Calculated properties

Calculations on antipolar orthorhombic Pbca HfO2 with cation fractions of 3.12% strontium and 3.12% tungsten (zero external stress, random alloy modelled by one Hf30SrWO64 SQS) with DFT (LDA) (remark: not checked against measurements) yield an E − E_Pca2_1 of -21.0 meV per formula unit.